Computed values

We ran PET-OMat-S (machine-learned potential) on ordered LaIn$_{0.5}$Ga$_{0.5}$ (P4/mmm, No. 123) and found that its compression modulus is 49 GPa. We ran SevenNet-0 (machine-learned potential) on the indium bismuth selenide In$_{2}$BiSe$_{4}$ (Imma, No. 74) and found that its compression modulus is 42 GPa. When Y6Rh5Ga (Immm) is calculated with MACE-MPA-0 (machine-learned potential), the compression modulus is 95 GPa. When intermetallic Li$_{6}$Zn$_{5}$Sn (Immm, No. 71) is calculated with DFT-r2SCAN, the compression modulus is 38 GPa. We ran MACE-MPA-0 (machine-learned potential) on Cs2In2As2O (C2/m) and found that its compression modulus is 24 GPa. When Ga$_{4}$AlBAs$_{4}$Sb$_{2}$ (Cm, No. 8) is calculated with DFT-HSE06, the compression modulus is 72 GPa. We ran DFT-r2SCAN on the hafnium manganese phosphide HfMn$_{4}$P$_{2}$ (P4$_{2}$/mnm, No. 136) and found that its compression modulus is 260 GPa. When WReS4 (P-1) is calculated with rVV10, the compression modulus is 55 GPa. When ordered Sr$_{0.7}$Ca$_{0.3}$ (C2/m, No. 12) is calculated with DFT-HSE06, the compression modulus is 13 GPa. When ordered Ba$_{0.75}$Sr$_{0.25}$PdTe (C2, No. 5) is calculated with MACE-MPA-0 (machine-learned potential), the compression modulus is 46 GPa. We ran PET-OMat-S (machine-learned potential) on Nb$_{8}$Co$_{12}$GaSiGe$_{2}$ (P3m1, No. 156) and found that its compression modulus is 193 GPa. We ran MACE-MPA-0 (machine-learned potential) on Sn2SeSO10 (C2) and found that its compression modulus is 56 GPa.